Computed values

Crystal  Symmetry  Case  Functional  Remark  Result
zircon-type ZrSiO4  -  Ca_Zr  r²SCAN  -  nearest-neighbor Ca-O distance (charge state 0) 2.17 angstrom; Ca displacement from the ideal lattice site, charge state 0 0.20 angstrom; nearest-neighbor Ca-O distance (charge state -1) 2.19 angstrom; Ca displacement from the ideal lattice site, charge state -1 0.08 angstrom; nearest-neighbor Ca-O distance (charge state -2) 2.24 angstrom; Ca displacement from the ideal lattice site, charge state -2 0.00 angstrom
titanium disilicide (TiSi2)  #70  suspended 0.43 nm diameter [001]-oriented nanowire, bulk lattice parameters ordered a < b < c, periodic unit Ti3Si6 with 9 atoms, at 300 K, I ∥ wire axis  RPBE on rescaled r²SCAN geometries  not checked against measurements; partly reconstructed from the ideal cut; gapped, so only thermal carriers conduct and the value is very unsure  conductance in the ballistic limit 0.322 G₀; ballistic conductance per unit area 0.165 ×10¹⁵ S/m²; ballistic conductance per unit area normalised by its bulk value 0.313; conductivity normalised by its bulk value at the same constant τ 0.0867; percentage of ballistic conductance carried by majority-spin electrons 67 %
stannic sulfide (SnS2)  #164  1T, tension along [10-10], other stresses relaxed  r²SCAN+rVV10  this method missed its lab check; in r2SCAN+rVV10 an instability sets in before the peak  ideal tensile strength (ITS, first local maximum in true stress) 10.7 GPa; theoretical strength as a fraction of the modulus of elasticity E 0.087
ZrCp(NMe2)3 adsorbed on amorphous HfO2 with 6.7 F per nm²  -  coverage 0.84 per nm², intact  RPBE-D3//r²SCAN+rVV10  not checked against measurements; one small patch, and a learned potential made the glass; the surface is metastable, as it has a lower form  energy of adsorption, negative when adsorption is favorable -1.88 eV
4H-SiC  P63mc  Ca on C's site, 4H polytype, hexagonal (h) C site, charge +3, 1 unpaired electron, Ca relaxed off the site, no free-carrier scattering, 1e20 defects/cm³, averaged over directions  r²SCAN + T-matrix and Boltzmann transport  this method missed its lab check on dopants that give free carriers; the defect's scattering is probably a little low; leaves out scattering by the defect's spin or reorientation; may not be converged in the phonon mesh; rough, as its electronic state depends on the k-points  lattice contribution to thermal conductivity at room temperature including boundary scattering with Lb = 20 nm 21.2 W/m·K; lattice contribution to thermal conductivity at room temperature including boundary scattering with Lb = 100 nm 39.9 W/m·K; lattice contribution to thermal conductivity at room temperature including boundary scattering with Lb = 1000 nm 63.1 W/m·K
dried amorphous SiO2 substrate with exposed, strained silicon sites and 1.4 × 10¹⁴ free OH groups per cm²  -  N atom (in C2H8NSi; bonded to 2 C and Si) of reacted SiH3(NMe2) (split into C2H8NSi (on O) and H (on Si)), at a coverage of 0.69/nm²  HSE06 ΔSCF on r²SCAN+rVV10 geometries  not checked against measurements; one small patch, and a learned potential made the glass; the surface is metastable, as it has a lower form; other products may be lower  core-level N 1s binding-energy shift (relative to N bonded to 2 C and Si in gaseous SiH3(NMe2)) -0.02 eV
Al(CH3)3F_ads + MoF5_ads → Al(CH3)2F_ads + Mo(CH3)F5_ads over Mo(111)  -  -  optB88-vdW//rev-vdW-DF2  this method puts whole depositions too far uphill  ΔEr (each adsorbed species calculated separately) -0.58 eV
gaseous HfCp(NH2)2  -  name: diamido(cyclopentadienyl)hafnium  binary-encounter-Bethe (BEB) theory on G0W0 levels//ωB97X-D3(BJ)  not checked against measurements  Maxwellian-averaged ionization rate coefficient at an electron temperature of 2 eV 2.3e-15 m³/s; Maxwellian-averaged ionization rate coefficient at an electron temperature of 3 eV 1.1e-14 m³/s; Maxwellian-averaged ionization rate coefficient at an electron temperature of 5 eV 4.9e-14 m³/s; Maxwellian-averaged ionization rate coefficient at an electron temperature of 10 eV 2e-13 m³/s
CHOH adsorbed on Ru(0001) precovered with 9.8 O per nm²  -  1.02 nm² cell  optB88-vdW//rev-vdW-DF2  the same calculation in rev-vdW-DF2 missed its lab check on clean surfaces  formation energy referenced to gas-phase CH4, H2O and H2 1.30 eV
gaseous Mn(EtCp)(OH)  -  name: (ethylcyclopentadienyl)(hydroxo)manganese  binary-encounter-Bethe (BEB) theory on G0W0 levels//ωB97X-D3(BJ)  not checked against measurements  total EI cross section (8 eV) 0.0162 Å²; total EI cross section (10 eV) 0.514 Å²; total EI cross section (12 eV) 1.40 Å²; total EI cross section (15 eV) 3.73 Å²; total EI cross section (20 eV) 8.53 Å²; total EI cross section (30 eV) 15.6 Å²
beta-Ga2O3  C2/m  Se on O's site, charge +3, spin 1/2, on the O site with 3 Ga at a mean 1.91 Å, about C1 symmetry, nucleus: Se with 1 O at 1.78 Å and 3 Ga at 2.51 to 2.89 Å, part of the defect and with the most spin  HSE  this charge is never the stable one  atomic spin population (Voronoi partitioning) 0.583 electrons; s-projected spin magnetization within the atom's PAW sphere 0.010 electrons; PAW-sphere p spin population of the atom 0.418 electrons; d-orbital spin population in the atom's PAW sphere 0.004 electrons
a 2-atom Pd cluster on monolayer MoTe2  -  lowest form found, unreacted with the surface  GGA-PBEsol  the same calculation in r2SCAN+rVV10 missed its lab check  energy gain per atom on clustering of isolated adatoms (positive if clustering is favourable) -0.09 eV; reaction energy for cluster(N) → cluster(N−1) + isolated adatom, all adsorbed -0.19 eV; ΔE per atom relative to bulk metal 1.59 eV; binding energy per atom relative to free atoms (positive = bound) 2.86 eV
rhenium–iridium neutral-atom pair in isolation  -  lowest-energy electronic solution found, vs. two non-interacting atoms  scalar-relativistic PBE0  not checked against measurements; lacks spin-orbit coupling, which matters here  E_int at R = 1.1 Å 176.3 eV; E_int at R = 1.2 Å 105.9 eV; E_int at R = 1.3 Å 62.92 eV; E_int at R = 1.4 Å 36.14 eV; E_int at R = 1.5 Å 19.72 eV; E_int at R = 1.6 Å 9.742 eV
clean (110) surface of tungsten  -  band of the bend of CH bonded to two C and W (mixed with the C-C stretch of CH bonded to two C and W; the 7th highest in wavenumber of 7 such; 3 modes per cell) at the reacting site after the step aniline → NHPh* + H* (aniline dissociates at a bond to H), cell area 1.1 nm²  GGA-PBEsol  such values missed their lab check in r2SCAN+rVV10; the product may have lower forms  harmonic vibrational frequency (intensity-weighted average) 694 cm⁻¹
a-InGaZnO4  -  O atom (bonded to 3 In and 1 Ga; to 2 In and 1 Ga without the defect; 3.33 Å from the defect) at interstitial H (charge +1; as a hydroxyl; nearest metals Ga at 2.6 Å, In at 2.7 Å, In at 2.7 Å, Ga at 3.0 Å and Zn at 3.4 Å)  r²SCAN  not checked against measurements; a learned potential made the glass; includes a lasting rearrangement of the glass; without the cell's charged background, about 0.2 eV higher per unit of positive charge; with the core hole its sign may differ  initial-state chemical shift of the O 1s binding energy from its mean in the defect-free film -0.19 eV; initial-state O 1s core-level shift (CLS) from the same atom's binding energy in the pristine structure 0.23 eV
Zn_2 on graphene  -  minimum-energy surface-parallel geometry  r²SCAN+rVV10  -  shortest Zn-Zn distance in the cluster 2.96 angstrom; nearest-neighbor distance to a surface C atom 3.45 angstrom; total Bader charge of the cluster 0.04 e; sum of the Hirshfeld spin moments of the cluster atoms 0.0 μB; cluster–substrate binding energy excluding the relaxation of the detached cluster (positive = bound) 0.31 eV